Computed values

[PET-OMat-S (machine-learned potential)] Zr2RuPtNi2Si4 (C222): ΔEf = -0.81 eV per atom
[PBEsol] MnFe₂ (P3̄m1), (0001)-plane biaxial strain: -1%: electronic density of states near the Fermi level (within about 0.2 eV) = 1.173 states/eV per atom, spin polarization near the Fermi level = 51.52 %, maximum site-projected spin moment = 2.070 μB, average in-plane normal stress (+ tensile, − compressive) = -5.437 GPa